r²SCAN gives InZn2Rh4V in P4/mmm a Drude plasma frequency of 3.05 eV, a r.m.s. Fermi speed of 4.03 ×10⁵ m/s, an electrical resistivity times electron MFP of 22.8 ×10⁻¹⁶ Ω m², a smallest principal plasma frequency of 2.85 eV, a largest principal plasma frequency of 3.42 eV and a product of bulk resistivity and mean free path (ρ0λ) along the optimal axis of 18.1 ×10⁻¹⁶ Ω m².
r²SCAN predicts that AuPtCa4 in C2/c has a Drude plasma frequency of 2.93 eV, a r.m.s. Fermi speed of 4.30 ×10⁵ m/s, an electrical resistivity times electron MFP of 26.4 ×10⁻¹⁶ Ω m², a smallest principal plasma frequency of 2.46 eV, a largest principal plasma frequency of 3.51 eV and a product of bulk resistivity and mean free path (ρ0λ) along the optimal axis of 19.2 ×10⁻¹⁶ Ω m².
r²SCAN gives Pt6MgSb in Fm-3m a Drude plasma frequency of 3.98 eV, a r.m.s. Fermi speed of 3.80 ×10⁵ m/s and an electrical resistivity times electron MFP of 13.9 ×10⁻¹⁶ Ω m².
r²SCAN gives Sn2PtPd5 in Pbam a Drude plasma frequency of 1.54 eV, a r.m.s. Fermi speed of 2.58 ×10⁵ m/s, an electrical resistivity times electron MFP of 65.6 ×10⁻¹⁶ Ω m², a smallest principal plasma frequency of 1.43 eV, a largest principal plasma frequency of 1.61 eV and a product of bulk resistivity and mean free path (ρ0λ) along the optimal axis of 59.9 ×10⁻¹⁶ Ω m².
r²SCAN predicts that Au3SiBi in Imma has a Drude plasma frequency of 5.58 eV, a r.m.s. Fermi speed of 9.49 ×10⁵ m/s, an electrical resistivity times electron MFP of 15.5 ×10⁻¹⁶ Ω m², a smallest principal plasma frequency of 3.14 eV, a largest principal plasma frequency of 6.53 eV and a product of bulk resistivity and mean free path (ρ0λ) along the optimal axis of 11.5 ×10⁻¹⁶ Ω m².
r2SCAN+rVV10 gives Bi2La4SbSe in P2/m a Drude plasma frequency of 3.05 eV, a r.m.s. Fermi speed of 6.29 ×10⁵ m/s, an electrical resistivity times electron MFP of 33.4 ×10⁻¹⁶ Ω m², a smallest principal plasma frequency of 3.00 eV, a largest principal plasma frequency of 3.09 eV and a product of bulk resistivity and mean free path (ρ0λ) along the optimal axis of 32.5 ×10⁻¹⁶ Ω m².
r²SCAN gives GaCuNiZr in F-43m a Drude plasma frequency of 3.46 eV, a r.m.s. Fermi speed of 4.27 ×10⁵ m/s and an electrical resistivity times electron MFP of 18.0 ×10⁻¹⁶ Ω m².
r²SCAN gives SnAgLu in P-62m a Drude plasma frequency of 1.85 eV, a r.m.s. Fermi speed of 4.83 ×10⁵ m/s, an electrical resistivity times electron MFP of 71.4 ×10⁻¹⁶ Ω m², a smallest principal plasma frequency of 1.53 eV, a largest principal plasma frequency of 2.36 eV and a product of bulk resistivity and mean free path (ρ0λ) along the optimal axis of 46.5 ×10⁻¹⁶ Ω m².